DFT results

1. ordered SnS0.2Te0.8 [I4/mmm]: PET-OMAD-S (machine-learned potential) formation energy -0.30 eV atom⁻¹
2. Na2TiMoO6 [R3]: DFT-PBE (remark: doubtful: it includes the strain energy of another functional's geometry) formation energy -2.29 eV atom⁻¹
3. 27R-SiC [R3m]: PBE+D3 formation energy -0.26 eV atom⁻¹ [expt.: SiC (phase not stated): formation enthalpy = -15 kcal/mol (298 K)]
4. IrCo2NiAl4 [P4/mmm]: DFT-r2SCAN (remark: doubtful: it includes the strain energy of another functional's geometry) formation energy -0.73 eV atom⁻¹
5. ZrPtSi2 [Pmc2_1]: DFT-PBEsol formation energy -0.66 eV atom⁻¹
6. HfZrCN [P3m1]: DFT (LDA) (remark: doubtful: it includes the strain energy of another functional's geometry) formation energy -1.43 eV atom⁻¹
7. IrSbS [Pca2_1]: SCAN (remark: doubtful: it includes the strain energy of another functional's geometry) formation energy -0.57 eV atom⁻¹
8. RuCo7 [Amm2]: SevenNet-l3i5 (machine-learned potential) formation energy 0.05 eV atom⁻¹
9. ordered Mg0.2Hg0.2Zn0.6S [R3m]: DFT (LDA) formation energy -0.86 eV atom⁻¹
10. TiNbWN3 [Imm2]: PET-OMat-S (machine-learned potential) formation energy -0.89 eV atom⁻¹
11. W3Pt [Pm-3m]: DFT-PBEsol formation energy -0.02 eV atom⁻¹
12. AgCrS2 [R-3m]: DFT-PBEsol formation energy -0.48 eV atom⁻¹